Simulation summary

Task: estimate the PBEsol result for tetragonal Br2Cl4K2Mn (#139) (remark: without LO-TO splitting).
Answer: top optical phonon 347 cm⁻¹